Calculated properties

## splitting of adsorbed IrF into iridium and fluorine adatoms on the (111) face of iridium already covered with 23.3 boron atoms per square nanometer, supercell area of 1.03 nm²
RPBE//rev-vdW-DF2 results
remark: the surface itself rearranges; the search may have missed a lower arrangement of the layer
activation energy (Ea) relative to the adsorbed reactant state: 1.24 eV
reverse Ea relative to isolated adsorbed products: 2.01 eV
TS energy shift, covered minus clean surface, gas-referenced: -1.62 eV

## the reaction Rh(acac)(cod)* → Rh(cyclo[CCH2CH2CHCHCH2CH2CH])(acac)* + H* on Rh(211) precovered with 7.9 O per nm², 1.78 nm² cell, acac: acetylacetonate, cod: 1,5-cyclooctadiene
rev-vdW-DF2 results
remark: this method missed its lab check on clean surfaces' barriers; the surface itself rearranges
activation energy (Ea) relative to the adsorbed reactant state: 1.03 eV

## decomposition of *CH3OH to *CH3 and *OH on PF3-modified Ru(0001) (PF3 coverage 2.9 nm⁻²), supercell area of 1.02 nm²
RPBE//rev-vdW-DF2 results
remark: the program warned about an electronic state
activation energy (Ea) relative to the adsorbed reactant state: 1.89 eV
reverse Ea relative to isolated adsorbed products: 2.27 eV
saddle-point energy with respect to the gaseous reactant: 1.69 eV
TS energy shift, covered minus clean surface, gas-referenced: -0.01 eV

## the reaction Al(CH3)3* → Al(CH3)2* + CH3* on Al-terminated RuAl(100) precovered with 5.6 Cl per nm², 1.07 nm² cell
RPBE//rev-vdW-DF2 results
remark: the search may have missed a lower arrangement of the layer
activation energy (Ea) relative to the adsorbed reactant state: 0.49 eV
reverse Ea relative to isolated adsorbed products: 0.88 eV
saddle-point energy with respect to the gaseous reactant: 0.42 eV
TS energy shift, covered minus clean surface, gas-referenced: 0.12 eV

## the reaction SiH4* → SiH3* + H* on Si-terminated TaSi2(10-12) precovered with 7.9 CH3O per nm², 1.53 nm² cell
optB88-vdW//rev-vdW-DF2 results
remark: the same calculation in rev-vdW-DF2 missed its lab check on clean surfaces' barriers; the surface itself rearranges; the layer rearranges into a lower form than its reference; an adsorbed state may be short-lived; it may split as it lands; the layer has a lower arrangement that the search missed; counts from the reactant's rearranged layer; the top may be too high, as its layer is in a higher form than the reactant's; the search may have missed a lower arrangement of the layer; may include a further rebuilding of the surface
activation energy (Ea) relative to the adsorbed reactant state: 0.52 eV

## reaction Al(dmap)(CH3)2* → Al(dmap)(CH3)* + CH3* on Al-terminated Ni2Al3(10-11), dmap: 1-dimethylamino-2-propoxide
RPBE//rev-vdW-DF2 results
remark: the saddle has no imaginary mode on a rigid slab
activation energy (Ea) relative to the adsorbed reactant state: 0.48 eV
saddle-point energy with respect to the gaseous reactant: 0.22 eV

## dissociation of adsorbed CH3CH2I into adsorbed CH3CHI and H on CH2CHCHCH2-precovered Mo(110) (1.8 CH2CHCHCH2 per nm²), supercell area of 1.12 nm²
optB88-vdW//rev-vdW-DF2 results
remark: the same calculation in rev-vdW-DF2 missed its lab check on clean surfaces' barriers; the layer has a lower arrangement that the search missed; only an estimate, as no saddle converged; a reactant or product has no intact minimum; further bonds break past the saddle
activation energy (Ea) relative to the adsorbed reactant state: 0.20 eV

## reaction Co(EtCp)2* → Co(EtCp)* + (EtCp)* on Si-terminated CoSi2(111) precovered with 2.7 N(CH3)2 per nm², supercell area of 1.49 nm²
RPBE//rev-vdW-DF2 results
remark: the reactant is unbound in this method, so this means little
activation energy (Ea) relative to the adsorbed reactant state: 2.94 eV

## CH2N* → HCN* + H* on Al/Cu-terminated θ-CuAl2(101)
RPBE//rev-vdW-DF2 results
activation energy (Ea) relative to the adsorbed reactant state: 1.04 eV

## reaction Ni(acac)2* → Ni(CH3C(O)CHC(CH2)O)(acac)* + H* on Ni/Si-terminated NiSi(111) precovered with 7.8 Ni per nm², 1.54 nm² cell, acac: acetylacetonate
rev-vdW-DF2 results
remark: this method missed its lab check on clean surfaces' barriers
activation energy (Ea) relative to the adsorbed reactant state: 1.01 eV
saddle-point energy with respect to the gaseous reactant: -1.88 eV

## CC(O)CHC(CF)O* → CC(O)CHC(C)O* + F* on Al/Cu-terminated η2-CuAl(001) (axes b < c < a)
RPBE//rev-vdW-DF2 results
remark: the surface itself rearranges
activation energy (Ea) relative to the adsorbed reactant state: 0.10 eV

## elementary step CH3CH(CH3)NCCH3* + * → CH3C(CH3)NCCH3* + H* on NiAl(100) with Al termination
optB88-vdW//rev-vdW-DF2 results
remark: the same calculation in rev-vdW-DF2 missed its lab check
activation energy (Ea) relative to the adsorbed reactant state: 0.91 eV